DFT results

MgScTa (P3m1, trigonal); r2SCAN meta-GGA; crystallographic density Dx: 6.601 g/cm^3; ⟨dNN⟩: 2.993 Å; lattice constant a: 3.088 Å; c lattice constant: 7.623 Å; average nearest-neighbor distance at the 12-coordinate Ta site: 3.050 Å
Ba₂Bi₂O₅ (P4/mmm, tetragonal); r2SCAN meta-GGA; crystallographic density Dx: 7.882 g/cm^3; ⟨dNN⟩: 2.382 Å; lattice constant a: 4.556 Å; c lattice constant: 7.841 Å; average nearest-neighbor distance at the 5-coordinate Bi site: 2.244 Å
Al₂BInSb₄ (Amm2, orthorhombic); r2SCAN meta-GGA; crystallographic density Dx: 4.960 g/cm^3; ⟨dNN⟩: 2.510 Å; lattice constant a: 4.262 Å; lattice parameter b: 8.625 Å; c lattice constant: 12.14 Å; mean radius of the first coordination shell around the antimony site: 2.590 Å
Cl₃HgILi₂ (P1, triclinic); r2SCAN meta-GGA; crystallographic density Dx: 3.777 g/cm^3; ⟨dNN⟩: 2.428 Å; lattice constant a: 5.703 Å; lattice parameter b: 5.895 Å; c lattice constant: 6.897 Å; average nearest-neighbor distance at the 4-coordinate Li site: 2.482 Å
C₄TaWZr₂ (Pmm2, orthorhombic); r2SCAN meta-GGA; crystallographic density Dx: 10.16 g/cm^3; ⟨dNN⟩: 2.231 Å; lattice constant a: 3.107 Å; lattice parameter b: 5.745 Å; c lattice constant: 5.453 Å; average nearest-neighbor distance at the 6-coordinate Zr site: 2.382 Å
AgGaSTe (I212121); r2SCAN meta-GGA; crystallographic density Dx: 5.450 g/cm^3; ⟨dNN⟩: 2.463 Å; lattice constant a: 5.864 Å; lattice parameter b: 6.279 Å; c lattice constant: 11.16 Å; average nearest-neighbor distance at the 4-coordinate Ga site: 2.461 Å
SrCuNiP2 (I-4m2); r2SCAN meta-GGA; crystallographic density Dx: 5.703 g/cm^3; ⟨dNN⟩: 2.502 Å; lattice constant a: 4.043 Å; c lattice constant: 9.685 Å; average nearest-neighbor distance at the 16-coordinate Sr site: 3.131 Å
HfMoZr (P3m1, trigonal); r2SCAN meta-GGA; crystallographic density Dx: 10.28 g/cm^3; ⟨dNN⟩: 2.846 Å; lattice constant a: 4.697 Å; c lattice constant: 3.090 Å; average nearest-neighbor distance at the 14-coordinate Hf site: 3.143 Å
NbMoCuAl5 (Pmm2); r2SCAN meta-GGA; crystallographic density Dx: 5.383 g/cm^3; ⟨dNN⟩: 2.640 Å; lattice constant a: 3.684 Å; lattice parameter b: 3.765 Å; c lattice constant: 8.612 Å; average nearest-neighbor distance at the 12-coordinate Cu site: 2.740 Å
NaRbS₄Sb₂ (C2, monoclinic); r2SCAN meta-GGA; crystallographic density Dx: 3.404 g/cm^3; ⟨dNN⟩: 2.620 Å; lattice constant a: 8.864 Å; lattice parameter b: 9.099 Å; c lattice constant: 6.910 Å; interaxial angle β in the conventional cell: 122.8 degrees
Al₂Ge (P6₃/mmc, hexagonal); r2SCAN+D3(BJ); crystallographic density Dx: 3.205 g/cm^3; ⟨dNN⟩: 2.549 Å; lattice constant a: 3.930 Å; c lattice constant: 9.807 Å; average nearest-neighbor distance at the 6-coordinate Ge site: 2.549 Å
Cd2MgS3 (P63mc); HSE06 hybrid DFT; crystallographic density Dx: 3.891 g/cm^3; ⟨dNN⟩: 2.500 Å; lattice constant a: 4.123 Å; c lattice constant: 20.03 Å; average nearest-neighbor distance at the 4-coordinate Mg site: 2.477 Å